crystal, symmetry, system, method, remark, result, experimental value
CaNi₃CuAg, Amm2, -, DFT-PBEsol, -, density of states within about 0.4 eV of the Fermi level 1.025 states/eV per atom; energy of mixing from CaNi3Cu2 and CaNi3Ag2 in the P6/mmm structure 16.43 meV/atom, -
Ru₂RhNi₂Al₅, P4mm, "(110) surface, thickness t = 6.3 Å", DFT-HSE06, doubtful: it includes the strain energy of another functional's geometry, surface energy 2.13 J/m², -
U₂N₂Te, I4/mmm, -, SCAN+rVV10, -, density of states within about 0.2 eV of the Fermi level 1.105 states/eV per atom; spin polarisation near the Fermi level 99.99 %; largest spin moment on one atom 1.947 μB, -
A15 Cr, -, "(001) surface, thickness t = 6.2 Å", DFT-r2SCAN, -, surface energy 3.77 J/m², "Cr (bcc, Im-3m): mean surface energy 2.2 J/m²"
Zn₂CdO₃, Cmc2₁, "(110) surface, thickness t = 10.1 Å", PBEsol+D3, -, surface energy 1.43 J/m², -
Sn, P6₃/mmc, "(0001) surface, film thickness: 15.1 Å, termination: H", DFT-r2SCAN, -, distance between the film's outermost nuclei other than H 12.21 Å; shortest distance between two atoms other than H 2.823 Å, -
SnPt₂STe₄Se, Cm, -, PET-MAD-S 1.6 (machine-learned potential), doubtful: it includes the strain energy of another functional's geometry, formation energy -0.35 eV per atom, -
Ba₂SnTe₃, P1̄, -, DFT-r2SCAN, -, lattice constant a 6.983 Å; lattice constant b 8.432 Å; lattice constant c 9.698 Å, -
Bi₂OSF₂, Pmc2₁, "Sn_Bi defect (7-fold site), 1-in-8 replacement", r2SCAN+D3(BJ), -, lattice constant a 3.799 Å; lattice constant b 7.694 Å; lattice constant c 7.042 Å; mean distance from the doped site to its 7 nearest neighbours 2.582 Å; change in volume per atom -0.138 %, -
Sc2C, P-3m1, "Si substituting for C, 1 in 9", PET-OMat-S (machine-learned potential), -, substitution energy 1.61 eV, -
Ca₂CoSi₂O₇, P4̄2₁m, -, PBEsol+DMFT, -, largest lasting moment of a d shell in the paramagnet 2.866 μB; largest instantaneous moment of a d shell 2.889 μB, -
VMo₂TaS₈, Pmm2, "Cr_Mo defect (site 2 of 2), 1-in-4 replacement", HSE06+D3(BJ), -, spin polarisation near the Fermi level -29.99 %; net spin moment of the cell 3.462 μB; largest spin moment on one atom 2.400 μB, -